rev-vdW-DF2 predicts that an isolated sheet of BN (Fmm2) (4-layer-thick film) has an average nearest-neighbor distance of 1.451 Å, a vertical height h between the lowest and highest atoms of 9.910 Å and a mean layer spacing of 3.303 Å.
r²SCAN predicts that a neutral missing carbon atom (VC) (site 1 of 2) in CSi2 (P3m1) (calculated in a cell of 24 atoms) (remark: doubtful: the cells may differ in a second way, such as a distortion that only some of them made, so their differences needn't come from the stated change) has a density of states N(E) averaged over approximately EF ± 0.4 eV of 0.116 states/eV per atom.
GGA-PBEsol gives MgScPtSi (P63mc) a density of states N(E) averaged over approximately EF ± 0.2 eV of 0.294 states/eV per atom.
GGA-PBE predicts that the (110) surface of MgZnHF3 (Cmcm) (13.5 Å film) has a valence band maximum below the vacuum level of 7.70 eV.
GGA-PBEsol gives the (100) face of RuO2 (P42/mnm) (t_film = 6.7 Å) a density of states N(E) averaged over approximately EF ± 0.2 eV of 0.706 states/eV per atom.
SevenNet-l3i5+D3(BJ) (machine-learned potential) predicts that BiGaCS (R3m) has a formation energy of 0.23 eV/atom.
GGA-PBE predicts that Al3PN2 (Cmc21) (remark: without LO-TO splitting) has an ω_max(Γ) of 656 1/cm.
GGA-PBEsol gives a neutral missing tellurium atom (VTe) (site 1 of 3) in a sheet of ordered Bi2Se0.5Te2.5 (calculated in a cell of 20 atoms) a vertical height h between the lowest and highest atoms of 7.425 Å, an average outward displacement of the defect's nearest neighbors of -0.090 Å and a maximum host-atom displacement of 0.349 Å.
PBE+D3 predicts that SnSi5C4Ge2 (P3m1) has a density of states N(E) averaged over approximately EF ± 0.4 eV of 0.182 states/eV per atom.
r2SCAN+D3(BJ) gives a neutral missing indium atom (VIn) (site 1 of 4) in ordered InTe0.5Se0.5 (Pmn21) (calculated in a cell of 32 atoms) an average outward displacement of the defect's nearest neighbors of -0.351 Å and a maximum host-atom displacement of 1.648 Å.
LDA gives vanadium at the titanium position in ordered Hf0.5Ti0.5S2 (P3m1) (1 in every 4 substituted) a total spin magnetic moment of the cell of 1 μB and a maximum spin magnetic moment on a single atom of 0.843 μB.
AM05 gives ordered Sn0.5Ge0.5PbSeS (Pm) (remark: doubtful: it includes the strain energy of another functional's geometry) an E_mix (ref. SnGe3Se2S2 and SnPb3Se2S2, both Pm) of -5.657 meV atom⁻¹.
GGA-PBEsol gives a neutral missing zirconium atom (VZr) in Zr2TiN3 (P-3m1) (calculated in a cell of 24 atoms) an average outward displacement of the defect's nearest neighbors of 0.069 Å and a maximum host-atom displacement of 0.112 Å.
GGA-PBE gives vanadium at the rhenium position in WReO6 (P4/mmm) (1 in every 4 substituted) a density of states N(E) averaged over approximately EF ± 0.4 eV of 0.127 states/eV per atom.
PBE+D3(BJ) gives TaTiS2Se2 (C2/m) a mean layer spacing of 5.881 Å.
As measured, SnTe (cubic, Fm-3m) has a work function of 5.4 eV (298 K). LDA gives the (110) surface of rock-salt SnTe (Fm-3m) (11.3 Å film) an electron work function of 4.59 eV.